Calculated properties

At the r2SCAN+rVV10 level, a single V atom adsorbed on clean InP(110) (remark: functionals disagree on its spin) shows a d<sub>TS</sub>(ad–P), shortest, lowest-barrier hop of 2.47 Å, a saddle-point height over the outermost atom of the clean surface, lowest-energy hopping path of 0.00 Å, a q<sub>Bader</sub> at the saddle point of the easiest hop of 1.00 e and a magnitude of the Hirshfeld atomic spin population N↑ − N↓ of the adatom at the easiest hop's saddle point of 2.83 Bohr magnetons.